Simulation summary

When a C atom (in C3H10N, which has no bond to the surface; bonded to 3 H and N) of reacted HNEtMe (turned into C3H10N (with H from the slab, with no bond to the surface)) on α-cristobalite SiO2(101) with 4.9 single silanols per nm² (coverage 0.61 per nm²) is calculated with HSE06 ΔSCF on r²SCAN+rVV10 geometries (remark: its lab check passed, but had no case like this; other products may be lower), the C 1s core-level binding energy (CLBE, from the surface's pre-adsorption vacuum level, aligned to one measured peak) is 292.49 eV.